a collision-limit estimate on PBE0-D3(BJ) with Lindemann falloff predicts that the gas-phase reaction HCN → CN + H (remark: not checked against measurements) has an upper bound on the rate constant as log10(k/s⁻¹), 300 °C, 100 Pa N₂ of -37.8. CCSD(T)//ωB97X-D3(BJ) predicts that the dissociative (e,2e) reaction of gas-phase SiHClI₂ leading to neutral SiHClI and the I⁺ ion (remark: not checked against measurements) has a thermochemical threshold Eth(0 K) of 13.26 eV. CCSD(T)//ωB97X-D3(BJ) gives the gas-phase dissociative ionization e⁻ + FCN → CN + F⁺ + 2 e⁻ (parent molecule: cyanogen fluoride) a thermochemical threshold Eth(0 K) of 22.52 eV. ωB97M-V/SMD//B3LYP-D4 gives Ge-Si bond oxidation in an aqueous medium with H₂O₂ as the oxidizing agent (SiGe represented by a Ge(GeH₃)₂(OH)-SiH₃ cluster) (1 M etchant, +3 explicit H2O, multi-step oxidation) (remark: this method missed its lab check; ωB97M-V's barriers for Ge and SiGe are far above those from measured etch rates) an overall free-energy barrier ΔG‡ (25 °C, largest climb from the reactants or any earlier minimum) of 95.6 kJ mol⁻¹, a per-bond log10 TST rate (rate in s⁻¹) for 1 M etchant at T = 25 °C of -4.0 and a log10 of the bimolecular Eyring rate constant per bond (L mol⁻¹ s⁻¹, 25 °C, dilute limit) of -4.0. transition-state theory on rev-vdW-DF2//r2SCAN+rVV10 predicts that bis(tert-butylimido)bis(dimethylamido)molybdenum adsorbed on a full inhibitor layer of 3-hexyne (bound by hexyne → C6H9* + ½ H2; 2.8 per nm²) on pristine TiN(100) (at a gas pressure of 10 Pa, in a 1.78 nm² simulation cell) (remark: not checked against measurements; its electronic state is in doubt; with estimated vibrations) has a log10(equilibrium coverage) of the molecularly adsorbed species at 250 °C, as a fraction of sites and with reactions neglected of -10.8. r2SCAN+rVV10 predicts that the reaction BuCN → C5H8N* + H* (by C-H scission; BuCN = pentanenitrile) on clean Cu(111) (cell footprint 0.88 nm²) (remark: not checked against measurements) has a reaction energy from the separated reactants to the adsorbed products of -0.31 eV. r2SCAN ΔSCF on r2SCAN+rVV10 geometries gives a C atom (bonded to 3 H and Si) of intact adsorbed SiMeCl3 on bare RuAl(110) (coverage 1.00 per nm²) (remark: not checked against measurements; at best metastable, as a reacted form is lower) a core-level C 1s binding-energy shift (relative to C bonded to 3 H and Si in gaseous SiMeCl3, after adding the adsorbate-free surface's work function) of -1.12 eV, an initial-state part of the C 1s shift (relative to C bonded to 3 H and Si in gaseous SiMeCl3, after adding the adsorbate-free surface's work function) of 0.77 eV and a final-state (screening) part of the C 1s shift (relative to C bonded to 3 H and Si in gaseous SiMeCl3, after adding the adsorbate-free surface's work function) of -1.89 eV. PBE0-D3(BJ)//ωB97X-D3(BJ) predicts that gaseous Zn(dmae) (name: (2-dimethylaminoethoxo)zinc) (remark: not checked against measurements; the ion is at best metastable) has an adiabatic IE of 6.59 eV. LAK + Boltzmann transport with a constant mean free path predicts that intermetallic Lu₅NiPb₃ [P6₃/mcm, hexagonal] (relaxed using the r2SCAN functional) (remark: not checked against measurements) has a [ρ(B) − ρ(0)]/ρ(0) (orbital, B ⊥ J, mean of three axes, Bλ = 100 T nm) of 6.6 %, a [ρ(B) − ρ(0)]/ρ(0) (orbital, B ⊥ J, mean of three axes, Bλ = 1000 T nm) of 140 %, an orbital contribution to the longitudinal magnetoresistance at Bλ = 100 T nm, averaged over x, y and z of 3.7 % and an orbital contribution to the longitudinal magnetoresistance at Bλ = 1000 T nm, averaged over x, y and z of 48 %. HSE06 (partly with r2SCAN force constants) + T-matrix and Boltzmann transport predicts that the point defect Sb_C in 4H-silicon carbide (4H phase, defect on the C h site, charge state +1, without free-carrier scattering, orientationally averaged) (remark: the same calculation in r2SCAN missed its lab check on dopants that give free carriers; the defect's scattering is probably a little low; from a small supercell, whose images affect the defect strongly) has a critical defect density nc for a 10% loss of lattice thermal conductivity (LTC) at 300 K of 9.4e+17 cm^-3 and a critical defect density nc for a 50% loss of lattice thermal conductivity (LTC) at 300 K of 3.1e+19 cm^-3. HSE06 on r2SCAN geometries gives a Zn atom (bonded to 4 O; 2.41 Å from the defect) at an O vacancy holding two H (charge +2; as one H on metal and a hydroxyl; the missing O was bonded to 2 In and 1 Ga; nearest metals Ga at 1.7 Å, In at 2.1 Å, Zn at 3.2 Å, In at 3.3 Å and Zn at 3.4 Å) in amorphous 5:1:6 indium-gallium-zinc oxide (remark: such values missed their lab check; a learned potential made the glass) a ⁶⁷Zn quadrupolar coupling constant C_Q of 24.4 MHz. rev-vdW-DF2 gives solid Ga(C9H11F6N2O)(Me)2 (C9H11F6N2O has SMILES CN(C)CCN=C(C=C([O-])C(F)(F)F)C(F)(F)F) (molecular crystal, space group P21/c, 4 formula units per primitive cell, hypothetical packing copied from the In analogue, an ordered model of a disordered crystal) (remark: this method missed its lab check on differences between like compounds) a zero-point energy change on sublimation of -4.5 kJ mol⁻¹. DFT (r2SCAN) gives N occupying the oxygen site in a-InGaZnO₄ (charge -1, as a nitride ion, with N bonded to Ga at 1.88 Å, Zn at 1.98 Å, Ga at 2.00 Å, In at 2.12 Å) (remark: a learned potential made the glass) a highest harmonic vibrational frequency of the defect atoms (host fixed) of 714 cm-1 and a q_Bader of that N of -1.56 e. DFT-PBEsol gives ZB Al₀.₆₇Sc₀.₃₃N:Ti,C (4.17% of cations replaced by Ti, 4.17% of anions by C) (0 GPa, Al₃₀Sc₁₆Ti₂C₂N₄₆ quasirandom supercell, single configuration) (remark: not checked against measurements) a cell length a of 4.548 Å. RPBE//r2SCAN+rVV10 predicts that an inhibitor layer of 3-hexyne (bound by hexyne → C6H9* + ½ H2) on clean Co(0001) (cell footprint 1.47 nm²) (remark: r2SCAN+rVV10 missed its lab check on layers' densities and losses) has a reaction energy per added molecule from 0 to 0.7 per nm² of -0.74 eV, a reaction energy per added molecule from 0.7 to 1.4 per nm² of -0.61 eV, a reaction energy per added molecule from 1.4 to 2 per nm² of -0.54 eV, a reaction energy per added molecule from 2 to 2.7 per nm² of 0.34 eV, a reaction energy per added molecule from 2.7 to 3.4 per nm² of 2.19 eV and a reaction energy per added molecule from 3.4 to 4.1 per nm² of 3.56 eV. scalar-relativistic r2SCAN gives a free pair of neutral antimony and hafnium atoms (lowest-lying state found, unrestricted orbitals) a net number of unpaired electrons at 0.4 Å of 1, a net number of unpaired electrons at 0.45 Å of 1, a net number of unpaired electrons at 0.5 Å of 1, a net number of unpaired electrons at 0.6 Å of 1, a net number of unpaired electrons at 0.7 Å of 1 and a net number of unpaired electrons at 0.8 Å of 1.